| compound | symmetry | case | method | remark | result |
|---|---|---|---|---|---|
| clean Ru(0001) | - | C atom (bonded to 3 H and Si; C-Si 1.86 Å; one of 2 alike) of intact adsorbed SiHMe3, adsorption density 0.99 nm⁻² | r2SCAN on r2SCAN+rVV10 geometries | at best metastable, as a reacted form is lower | ground-state q_Bader(C) -0.74 e; Bader atomic charge q(C) in the core-hole final state, hole charge counted -1.41 e; screening electrons gained by the adsorbate with the core hole (Bader count, which overstates charge transfer) 0.29; initial-state ΔBE(C 1s) range across like atoms (max − min) 0.09 eV |
| amorphous phase of In-Ga-Zn-O with 1:1:2 cation stoichiometry | - | hydroxyl's O at interstitial H (charge +1) | LAK on r2SCAN geometries | such values missed their lab check; a learned potential made the glass; some sites include a lasting rearrangement of the glass | ¹⁷O NMR quadrupolar coupling magnitude abs(C_Q), averaged over the 6 sites with 1 O–In and 2 O–Zn bonds each 5.69 MHz |
| amorphous SiO2 with 4.1 OH per nm² | - | tetrakis(ethylmethylamido)hafnium adsorbed on a full inhibitor layer of acetic acid (bound by AcOH + OH* → C2H3O2* + H2O; 3.4 per nm²), 1.45 nm² cell, gas at 10 Pa | transition-state theory on HSE06-D3(BJ)//r2SCAN+rVV10 | not checked against measurements; one patch of a glass that a learned potential made; the slab has a lower form; with estimated vibrations | lg θeq for molecular adsorption at 250 °C, with no reactions considered -12.5 |
| Ni(CH₃C(O)CHC(CH₂)O)/NiSi(111) (Ni/Si-terminated) | - | - | r2SCAN+rVV10//rev-vdW-DF2 | the same calculation in rev-vdW-DF2 missed its lab check | formation energy ΔEf with respect to solid nickel and gaseous CH₄, H₂O and H₂ 3.96 eV |
| hydroxylated α-Al₂O₃(0001) surface with 15.3 bridging OH groups per nm² | - | band of the bend of CH bonded to two C (the 6th highest in wavenumber of 7 such; one mode per cell) at the reacting site after the step O-H* + Hf(MeCp)2Me(OMe) → O-Hf(MeCp)2(OMe)* + CH4, cell area 1.4 nm² | r2SCAN+rVV10 | such values missed their lab check in r2SCAN+rVV10; the product may have lower forms | band position (harmonic approximation) 805 cm^-1 |
| wurtzite GaN | P63mc | Fe on Ga's site next to Si on Ga's site, charge +1, C1 symmetry, local vibrational mode: the 5th highest of 7, in a phonon gap | r2SCAN | its lab check passed, but had no case like this | ²⁸Si→³⁰Si isotope shift of the harmonic frequency for the defect's Si atom -5.7 cm^-1 |
| wurtzite-phase Al₀.₇₅Sc₀.₂₅N (0001) layer between two grounded Ta-terminated TaN (111) contacts | - | idealized single-domain stack with sharp interfaces, film of 8 cation planes with minority cations ordered in zigzag chains, its in-plane lattice imposed on TaN (NaCl prototype) | r2SCAN+rVV10 | not checked against measurements; an electrode reconstructed | polarisation along the film normal at mid-thickness as a proportion of its bulk value 100 % |
| single Ta atom on Se-deficient freestanding monolayer GaSe, one Se atom removed from the top surface | - | as adsorbed, bottom-side approach | r2SCAN+rVV10 | the atom pulls one of the sheet's from its place | net Bader charge of Ta 1.36 e; Ta magnetic moment (Hirshfeld) 0.77 μB; net spin moment 1 μB; d_min(Ta–Se) 2.40 Å; d_min(Ta–Ga) 2.56 Å |
| bare (110) face of NiAl | - | surface Ni atom (bonded to 6 Al and 4 Ni, and to Se of the adsorbate; level with the adsorbate-free surface's top heavy atom) beside intact adsorbed H2Se, adsorption density 1.08 nm⁻² | PBEsol ΔSCF on r2SCAN+rVV10 geometries | its lab check passed, but had no case like this; at best metastable, as a reacted form is lower | nickel 2p3/2 electron binding energy below the Fermi level after calibration against a single experimental peak 852.72 eV; Ni 2p3/2 core-level shift with respect to the substrate line -0.15 eV |
| Re_Ti in free-standing monolayer TiS₃ | - | - | HSE06 | depends on the cell's size; a hybrid suits the metal reservoir poorly; a lower bound, as the guest's own compounds aren't counted; not checked against measurements | neutral defect formation energy under Ti-rich conditions, with μ_Re referenced to hcp Re 4.13 eV; neutral defect formation energy under S-rich conditions, with μ_Re referenced to hcp Re -0.35 eV |
| amorphous phase of In-Ga-Zn-O with 4:2:3 cation stoichiometry | - | O atom (bonded to 1 Ga and 3 Zn; 3.93 Å from the defect) at an O vacancy holding two H (charge +2; as one H on metal and a hydroxyl; the missing O was bonded to 2 In and 2 Ga; nearest metals Ga at 1.8 Å, Ga at 2.2 Å, In at 2.4 Å, In at 2.5 Å and Zn at 3.5 Å) | r2SCAN | such values missed their lab check; a learned potential made the glass | ¹⁷O quadrupolar coupling constant C_Q 4.36 MHz; η (EFG) 0.72 |
| the transition state of the gas-phase ligand exchange TiBr4 + SiCl4 → TiBr3Cl + SiBrCl3 | - | singlet path | ωB97X-D3(BJ) | - | abs(ν_imag) 63 cm^-1; total Hirshfeld charge of the reactant 1 fragment 0.06 e |
| adlayer of atomic Ir on Ir(211) | - | surface cell area 1.09 nm² | rev-vdW-DF2 | - | surface work function at 0.9 adsorbates/nm² 5.41 eV; mean net charge per adsorbate from Bader analysis, coverage 0.9 per nm² -0.06 e; surface work function at 5.5 adsorbates/nm² 5.53 eV; mean net charge per adsorbate from Bader analysis, coverage 5.5 per nm² -0.09 e; surface work function at 11.0 adsorbates/nm² 5.53 eV; mean net charge per adsorbate from Bader analysis, coverage 11.0 per nm² -0.05 e |
| unimolecular decomposition of CoO⁻ to Co and O⁻ in vacuum | - | - | ωB97M-V//ωB97X-D3(BJ) | not checked against measurements; unsure, as CCSD(T) disagrees; a ground state's spin is unsure | dissociation energy at 0 K 4.11 eV |
| Al₇GaN₈ | Cm | B at an interstitial site (Bᵢ), chemically ordered alloy | r2SCAN | - | net atomic charge of B from Bader analysis, defect charge state +3 2.18 e; net atomic charge of B from Bader analysis, defect charge state +2 1.47 e; net atomic charge of B from Bader analysis, defect charge state +1 0.65 e; net atomic charge of B from Bader analysis, defect charge state 0 0.18 e; net atomic charge of B from Bader analysis, defect charge state -1 -0.17 e |
| Cu_4 cluster on OH/H-terminated Si(100)-(2×1) (one OH and one H per dimer, all OH on the same side of the dimer row) | - | lowest total energy among the structures sampled, no cluster-surface reaction | PBEsol | the same calculation in r2SCAN+rVV10 missed its lab check; may include a change of the surface itself; an atom lies within the surface; rests on an intact structure that is metastable against reacting with the surface | E_f/atom, referenced to the bulk metal 1.10 eV; Eb/n relative to isolated gas-phase atoms (positive = bound) 2.97 eV; E_frag (2 + 2 atoms, fragments adsorbed) 1.11 eV |
| amorphous phase of In-Ga-Zn-O with 2:3:1 cation stoichiometry | - | O atom (bonded to 2 Ga and 1 Zn; 2.40 Å from the defect) at an O vacancy holding one H (charge -1; as H on metal; the missing O was bonded to 1 In and 2 Ga; nearest metals Ga at 2.0 Å, In at 2.1 Å, Ga at 2.2 Å, Ga at 2.6 Å and Ga at 3.4 Å) | LAK on r2SCAN geometries | such values missed their lab check; a learned potential made the glass; it may ionize in a larger cell; metals trap two of the electrons, and in HSE06 such forms are almost never as stable as charge +1 | ¹⁷O quadrupolar coupling constant C_Q 4.70 MHz |
| neutral Li atom interacting with a neutral Tl atom in vacuum | - | lowest electronic state found, classical scattering, repulsive part of the potential, vs. center-of-mass energy | scalar-relativistic CCSD(T) | not checked against measurements | diffusion cross section at 100 eV 2.43 Å²; diffusion cross section at 300 eV 1.28 Å²; diffusion cross section at 1000 eV 0.564 Å² |
| (0001) surface of β-Si₃N₄ covered with 6.0 F/nm² and 6.0 NH/nm² | - | reaction Si* + F* + Hacac(g) → Si(acac)* + HF(g) at a top Si atom (originally bonded to 3 N and 1 F), 1.50 nm² surface cell | HSE06-D3(BJ)//r2SCAN+rVV10 | not checked against measurements | reaction energy of ligand uptake 0.48 eV |
| amorphous indium zinc oxide (1:3 In:Zn) with one O replaced by N | - | - | HSE06 | a learned potential made the glass; not checked against measurements, and a related check on crystals missed; the sites that gave a value needn't be typical | site-to-site standard deviation of the oxygen vacancy filling energy (from ½N₂, charge 0 → -1, EF at the conduction band minimum) 0.58 eV; site-to-site standard deviation of the oxygen vacancy filling energy (from ½N₂, charge +2 → -1, EF at the conduction band minimum) 0.76 eV |
| bond scission in a free Mo(CO)₃(PF₃) molecule to form Mo(CO)₂(PF₃) and CO | - | - | PBE0-D3(BJ)//ωB97X-D3(BJ) | not checked against measurements | ΔE_diss(0 K) 1.70 eV |
| NH₃-mediated Si–O bond hydrolysis in SiF₃–OSiH₃ (SiO₂ cluster model) in water | - | associative pathway, 3 additional explicit waters, etchant concentration 1 mol/L | r2SCAN-D4/SMD//B3LYP-D4 | this method missed its lab check; in ωB97M-V/SMD it lies below a neighboring minimum, so is no barrier from that side | Gibbs free energy of TS2 (2 H transfers) relative to the separated reactants at 25 °C -10.7 kJ/mol; relative Gibbs energy of transition state 5 (Si–O scission, 25 °C, separated reactants = 0) -3.5 kJ/mol |
| gas-phase reaction Mo(OMe)5 → MoH(OMe)4 + HCHO | - | - | transition-state theory on ωB97M(2)//PBE0-D3(BJ) | not checked against measurements; the saddle lies below the separated products | log10 k_uni (s⁻¹) in the high-pressure limit at 200 °C -8.1; log10 k_uni (s⁻¹) in the high-pressure limit at 300 °C -4.3; log10 k_uni (s⁻¹) in the high-pressure limit at 400 °C -1.7 |
| amorphous InGaZnO4 (cooled at 3 K/ps) | - | Ga atom (neighbours O at 1.92, 1.97, 2.00, 2.02 and 2.06 Å; H at 1.72 Å; nearest metal Ga at 2.96 Å; 1.72 Å from the defect) at interstitial H (charge -1; as H on metal; nearest metals Ga at 1.7 Å, Zn at 1.8 Å, Ga at 2.5 Å, In at 2.9 Å and In at 3.2 Å) | LAK on r2SCAN geometries | such values missed their lab check; a learned potential made the glass; usually not the lowest form at this charge | C_Q(⁷¹Ga) -7.0 MHz; η (EFG) 0.52 |